Q: What does HSE06 give for La4Hf3 (space group I4/mmm)?
A: The theoretical electronic band gap is 0.00 eV.

Task: estimate the r²SCAN result for Ni3Pt5Pd6Al2 (space group C2) (remark: doubtful).
Answer: DOS within ~0.4 eV of E_F 0.779 states/eV per atom